Calculated properties

1. Ca/Si co-substituted wurtzite Al0.75Sc0.25N with cation-site fractions of 4.17% Ca and 4.17% Si, stress-free, one quasi-random Al32Sc12Si2Ca2N48 cell: DFT-r2SCAN static relative permittivity ε_r normal to c at constant strain 9.39, c-axis static dielectric constant, strain-clamped 12.44
2. bare Ru(0001) surface, reaction RuCp2 → C10H9Ru* + H* (by C-H scission; RuCp2 = bis(cyclopentadienyl)ruthenium) at a full inhibitor layer of pyridine (bound by pyridine → pyridine*; 2.5 per nm²), 1.57 nm² cell: r²SCAN+rVV10 (remark: not checked against measurements; the inhibitors move aside, over an unknown barrier) transition-state level, with the zero of energy at the separated reactants 0.48 eV, activation barrier from the adsorbed state 1.28 eV, ΔE_TS, inhibited minus uninhibited surface, each at its best site 2.56 eV, reaction energy from the separated reactants to the adsorbed products -0.41 eV
3. the gas-phase dissociative electron attachment e⁻ + GeO2 → GeO⁻ + O: PBE0-D3(BJ)//ωB97X-D3(BJ) (remark: not checked against measurements) reaction threshold energy from thermochemistry at 0 K 2.57 eV
4. polar orthorhombic ZrO2, Mn_i: r²SCAN with HSE06 band edges (remark: a lower state may be missing; the carriers may be the host's own; a charge may not be stable; a further charge may be stable) lowest stable charge state -3 e
5. bare W(110) surface, reaction [C4H3N]H* + Hf(NMe2)4 → [C4H3N]Hf(NMe2)3* + HNMe2 (Hf(NMe2)4 = tetrakis(dimethylamido)hafnium) at a full inhibitor layer of pyrrole (bound by pyrrole → C4H4N* + ½ H2; 4.7 per nm²), 1.48 nm² cell: rev-vdW-DF2//r²SCAN+rVV10 (remark: not checked against measurements; an unconfirmed saddle) transition-state level, with the zero of energy at the separated reactants 0.38 eV, activation barrier from the adsorbed state 1.29 eV
6. CoCp2 adsorbed on Si0.5Ge0.5(100)-(2×1), with one Cl on each dimer atom, coverage 0.82 per nm², intact: r²SCAN+rVV10 (remark: not checked against measurements; the gap nearly closes, so it's sensitive to the cell and method; one random arrangement of the alloy) adsorption energy, defined as E(adsorbate/surface) − E(surface) − E(free adsorbate) -0.99 eV
7. isolated neutral C–Ta diatomic system, lowest electronic state found, relative to the separate atoms: scalar-relativistic CCSD(T) (remark: not checked against measurements; lacks spin-orbit coupling, which matters here) interaction potential at an internuclear distance of 1.4 Å -1.184 eV, interaction potential at an internuclear distance of 1.5 Å -3.511 eV
8. zero-bias junction of w-AlN(0001) with Nb-terminated NbN(111) on both sides, 8 cation planes thick, rock-salt NbN strained to fit the film, abrupt single-domain model: RPBE on r²SCAN+rVV10 geometries (remark: the same calculation in HSE06 missed its lab check; an electrode reconstructed) n-type Schottky barrier with polarisation pointing away from the interface 2.39 eV, electron Schottky barrier height with polarization pointing toward the interface 1.92 eV, hole Schottky barrier height with polarization pointing away from the interface 1.93 eV, p-type SBH (polarization into the interface) 2.40 eV